When monoclinic RbKNi4Co2O12 (space group C2/m) is calculated with r2SCAN+U, the E_f is -1.2 eV atom⁻¹.
We ran r2SCAN meta-GGA on the tetragonal Hf4O5N2(111) surface (space group I4cm) and found that its surface energy is 1.1 J/m2.
When Tl5VO5 (space group P1) is calculated with r2SCAN+rVV10, the mean atomic volume is 20 Å^3/atom.
We ran r2SCAN meta-GGA on monoclinic Sc2B4O9 (space group C2) and found that its high-frequency dielectric constant is 2.99, its min. optical phonon freq. (Γ point) is -73 1/cm and its ω_max(Γ) with LO–TO splitting is 1541 1/cm.
When orthorhombic Zn2Ni2PdPtO8 (space group P2221) is calculated with r2SCAN+U, the E_f is -1.2 eV atom⁻¹.
We ran DD-RSH-CAM with spin-orbit coupling on trigonal Li2MgSe2 (space group P3m1) and found that its calculated bandgap difference (lowest direct − fundamental, DD-RSH-CAM) is 0.00 eV.
When tetragonal Na4Li8Sn3Sb (space group I4/mmm) is calculated with r2SCAN, from the optical spectrum, the ħω_p (Drude) is 3.20 eV.
When monoclinic CuAlTeSe (space group Cc) is calculated with r2SCAN+rVV10, the E_f is -0.6 eV atom⁻¹.
When rhombohedral Sr3PbTe4 (space group R-3m) is calculated with HSE06 hybrid DFT, the calculated energy gap is 2.3 eV.
When monoclinic CaLa(O2)2F (space group Cm) is calculated with r2SCAN meta-GGA, the crystal density is 4.96 g/cc, the ΔE vs. competing phases is 56 meV per atom and the atomization energy per atom is 5.27 eV atom⁻¹.
We ran r2SCAN+rVV10 on the tetragonal LiMgIn3As4(100) surface (space group P-4m2) and found that its surface energy is 0.7 J/m2.
When the (101) surface of SrIr2O4 (space group P21/m) is calculated with r2SCAN meta-GGA, the valence band maximum below the vacuum level is 4.0 eV.
When Cd7Si3Se13 (space group R3) is calculated with r2SCAN+rVV10, the E_f is -0.5 eV atom⁻¹.
We ran r2SCAN+rVV10 on monoclinic KTlGa2Te3 (space group C2/m) and found that its modulus of elasticity in shear is 12 GPa and its Young's modulus E is 31 GPa.
We ran r2SCAN+U on cubic YTi3O6 (space group Ia-3) and found that its E_f is -3.3 eV atom⁻¹.
We ran HSE06 hybrid DFT on HfZr2Ta2O11 (space group Pnma) and found that its calculated energy gap is 3.9 eV.